{"compound": "Mo(OH)Cl4_ads + H_ads → MoCl4_ads + H2O_ads on mixed Mo/Si-terminated tetragonal MoSi2(110)", "method": "rev-vdW-DF2", "remark": "the saddle is only one stage's, and another may be higher; DFT didn't follow the whole path", "TS Mo···O distance (bond cleavage) [Å]": 2.02, "O-H bond length in the transition state (forming bond) [Å]": 1.40, "ν‡ (magnitude of the imaginary frequency, fixed slab) [1/cm]": 1227, "net charge on the adsorbate at the saddle point (Bader partitioning) [e]": -1.15, "change in forward activation energy on including zero-point energy [eV]": -0.06}